First-principles data

cubic Laves phase lanthanum dialuminide [Fd$\bar{3}$m], neutral missing La atom (v$_{\mathrm{La}}$), 24-atom host supercell, Al-rich regime; DFT (r2SCAN); energy of formation: 0.4 eV
monoclinic SnGe$_{4}$S$_{4}$Se [Cm], neutral missing S atom (v$_{\mathrm{S}}$) (site 4 of 4), 30-atom supercell, elemental reference states; PET-OMat-S (machine-learned potential) (remark: doubtful: it includes the strain energy of another functional's geometry); energy of formation: 1.8 eV
Ag5BiTe6 [C2/m], neutral Te-on-Ag antisite (site 1 of 3), 36-atom cell, from the pure elements; r2SCAN+SOC (remark: doubtful: it includes the strain energy of another functional's geometry); energy of formation: 0.2 eV
monoclinic InGa$_{4}$AlAs$_{6}$ [Pm], neutral antisite Ga on the Al sublattice (Ga$_{\mathrm{Al}}$), 48-atom supercell, elemental reference states; r2SCAN+D3(BJ); energy of formation: 0.3 eV